With HSE06+D3(BJ), we obtain for InHAt2 [P63/mmc] (remark: doubtful: it includes the strain energy of another functional's geometry) a formation energy of -0.01 eV per atom.
Calculations on Li2SbTe [Amm2, orthorhombic] with HSE yield a formation energy of -0.49 eV per atom.
With rev-vdW-DF2, we obtain for TiNbZr4Zn6 [I4/mmm] (remark: doubtful: it includes the strain energy of another functional's geometry) a formation energy of -0.20 eV per atom.
With LDA, we obtain for W3PN2 [R32, rhombohedral] a formation energy of -0.24 eV per atom.
Calculations on Pd2CuAl [Cmmm] with RPA@r²SCAN yield a formation energy of -0.63 eV per atom.
Calculations on RbNa2PS4 [I-42m, tetragonal] with r²SCAN yield a formation energy of -1.12 eV per atom.
Calculations on SrCu2Al [R-3m] with PET-MAD-S 1.6 (machine-learned potential) yield a formation energy of -0.26 eV per atom.
With PET-OMat-S (machine-learned potential), we obtain for Cd2ZnSe3 [Cc, monoclinic] a formation energy of -0.65 eV per atom.
With SCAN, we obtain for Tl3Pd2 [P-3m1, trigonal] (remark: doubtful: it includes the strain energy of another functional's geometry) a formation energy of -0.17 eV per atom.
With HSE, we obtain for AgCu2SiS4 [I-42m] (remark: doubtful: it includes the strain energy of another functional's geometry) a formation energy of -0.44 eV per atom.
Calculations on SnCu5Si [P4/mmm, tetragonal] with vdW-DF yield a formation energy of 0.11 eV per atom.
Calculations on Ga3RuMg3Ge2 [P-62m, hexagonal] with rVV10 yield a formation energy of -0.15 eV per atom.
With MS2, we obtain for GaAlP2 [P21/m] (remark: doubtful: it includes the strain energy of another functional's geometry) a formation energy of -0.39 eV per atom.
With LDA, we obtain for ScMgTlCl6 [P312, trigonal] a formation energy of -1.97 eV per atom.
Calculations on In4BAs5 [Imm2, orthorhombic] with SG4 yield a formation energy of 0.01 eV per atom.
With MS0, we obtain for HgZn3SeTe3 [Amm2] a formation energy of -0.40 eV per atom.